Within r2SCAN, Nb2In2C in P-3m1 is found to have a formation energy per atom of -0.31 eV/atom.
TaBaN₂ in R3̄m, No. 166 was studied in PBE, where its formation energy per atom equals -0.85 eV/atom.